Calculations on the reaction Al* + 3 F* + HCOOH(g) → Al vacancy + AlF2(HCOO)(g) + HF(g) at a top Al atom (originally bonded to 3 O and 3 F) on α-Al2O3(0001) slab with a fluorinated surface holding 15.3 F per nm² (1.37 nm² surface cell) with HSE06-D3(BJ)//r2SCAN+rVV10 (remark: r2SCAN+rVV10 missed its lab check on which materials etch) yield an overall reaction energy per atom removed of 4.26 eV.

With rev-vdW-DF2//r2SCAN+rVV10, we obtain for the etch reaction AlF3(s) + HI(g) → AlF2I(g) + HF(g) of AlF3(s) [R-3c] (remark: only r2SCAN+rVV10 has a lab check's verdict) an overall reaction energy per atom removed of 3.18 eV.